Computed values

The reaction Ru(tmm)(CO)3 → Ru(tmm)(CO)2* + CO (Ru(tmm)(CO)3 = tricarbonyl(trimethylenemethane)ruthenium) at a full inhibitor layer of acetylacetone (enol) (bound by Hacac + OH* → C5H7O2* + H2O; 2.5 per nm²), less one molecule per cell, on amorphous RuO2 film on Ru(0001) bearing 3.8 OH/nm² (model of the native oxide on Ru) (lateral cell area: 1.57 nm²) was studied in r2SCAN+rVV10 (remark: a spectator ligand has slipped on or left its metal; an unconfirmed saddle; one patch of a glass that a learned potential made), where its reacting Ru···O separation at the transition state equals 2.70 Å and its reacting Ru···C separation at the transition state equals 1.93 Å.